Computed values

Q: What does r2SCAN give for a Cu–S defect pair (Cu_i–S_O) in monoclinic HfO2 (charge -1, on the O site with 3 Hf at 2.04 to 2.14 Å)?
A: The Bader charge of Hf (one atom 2.2 Å from the defect's centre, the lower in value of 2 sorts there) is 2.38 e, the Bader charge of Hf (one atom 2.2 Å from the defect's centre, the higher in value of 2 sorts there) is 2.50 e, the Bader charge of Hf (one atom 2.4 Å from the defect's centre) is 2.57 e, the Bader charge of O (one atom 2.6 Å from the defect's centre) is -1.31 e, the Bader charge of O (one atom 2.7 Å from the defect's centre, the lower in value of 2 sorts there) is -1.36 e and the Bader charge of O (one atom 2.7 Å from the defect's centre, the higher in value of 2 sorts there) is -1.30 e.